monoclinic hafnia, substitutional Ba impurity at the Hf site (Ba_Hf), -1 charge state, S = 1/2, symmetry close to C1 by HSE06 hybrid DFT (remark: this charge is never the stable one) -> integrated spin density summed over all Ba sites 0.02 electrons, integrated spin density summed over all Hf sites -0.03 electrons, integrated spin density summed over all O sites 1.01 electrons